1. 2H-niobium ditelluride: DFT-r2SCAN ratio of the second-largest to the largest principal plasma energy 1, α_sol (flat surface) 64 %, visible light transmission (VLT) at 10 nm film thickness 36 %, plasmonic figure of merit −ε′/ε″ at 633 nm 0.00, reflectivity at 633 nm 36 %, reflectivity difference ΔR between polarisations at λ = 633 nm 4 points
2. MoTeSe in P63mc: r²SCAN+rVV10 modulus of rigidity (G) 33 GPa, tensile modulus 80 GPa
3. Y9Al5S21 in R3: DFT-r2SCAN average volume per atom 21 Å³/atom
4. rhombohedral C3Sn2Zr5 in No. 166: DFT-r2SCAN E_form -0.9 eV per atom
5. tetragonal IrRh8(110) slab in No. 139: DFT-r2SCAN surface energy σ 2.6 J/m2
6. tetragonal BaGeRu in No. 129: DFT-r2SCAN magnetic moment 0.0 μB/atom
7. Ta3C2O in C2/m: r²SCAN, from the Fermi surface directionally averaged Drude plasma energy 4.60 eV
8. tetragonal ordered Mg0.25Hg0.5Zn0.25Te in No. 82: r²SCAN+rVV10 calculated density 6.38 g/cm3, E_hull (compound itself excluded from the hull) 13 meV per atom, cohesive energy E_c 2.33 eV per atom